A (021)-oriented surface of Co-Ir compound Co2Ir [#63] was studied in r2SCAN+rVV10, where its surface energy per unit area equals 2.7 J m⁻².

Within r2SCAN, the Ti-Fe-Ni compound Ti4FeNi [#216] is found to have a magnetic moment per atom of 0.0 Bohr magnetons per atom.